Simulation summary

compound  symmetry  case  functional  result
ErOF  No. 67  -  r²SCAN-L  magnetization M 0.00 μB per atom
CO2-III  No. 64  +1.5% (010) biaxial strain  HSE06+D3  largest C–ligand distance in the first coordination shell 1.162 Å; εzz (z normal to the (010) plane) -1.126 %